First-principles data

We ran GW (G0W0@PBEsol) on NaC2O2 (space group C2/m) and found that its computed VBM–CBM gap is 4.98 eV.